First-principles data

We ran r2SCAN+rVV10 on ZnGaON (R3m, No. 160) and found that its K_0 is 177 GPa. We ran r2SCAN on KAl3Si2F18 (P-3m1, No. 164) and found that its K_0 is 26 GPa. We ran r2SCAN on Si2SeS3 (I41/acd, No. 142) and found that its K_0 is 14 GPa. We ran r2SCAN+rVV10 on KTaW8Se6S12 (P63/mmc, No. 194) and found that its K_0 is 34 GPa. When NaSr2Zr2Zn8 (R3m, No. 160) is calculated with PBEsol, the K_0 is 37 GPa. We ran r2SCAN on YSc8GaS10 (P-1, No. 2) and found that its K_0 is 75 GPa. We ran r2SCAN on LiSc2Ti2N5 (P41) and found that its K_0 is 193 GPa. We ran r2SCAN on Ga4RhN5 (P-4m2, No. 115) and found that its K_0 is 195 GPa. We ran r2SCAN on SrGeN2 (I-42d, No. 122) and found that its K_0 is 121 GPa. We ran r2SCAN on Y6Ni16Ge7 (Fm-3m, No. 225) and found that its K_0 is 141 GPa. When PbLa2Sb2Te2Se (P4/nmm, No. 129) is calculated with PBEsol, the K_0 is 58 GPa. We ran r2SCAN on BaTaO3 (P63/mmc) and found that its K_0 is 164 GPa. We ran r2SCAN on SrCu2O4 (I41/a, No. 88) and found that its K_0 is 123 GPa. In experiments on PbHfO3 (orthorhombic perovskite, Pbam), the bulk modulus is 142 GPa. We ran r2SCAN on PbHfO3 (Pnma, No. 62) and found that its K_0 is 72 GPa. We ran r2SCAN+rVV10 on Zn11Fe4PtI32 (P1) and found that its K_0 is 9 GPa. We ran r2SCAN on Mn4SiSb2 (I4/mcm, No. 140) and found that its K_0 is 50 GPa.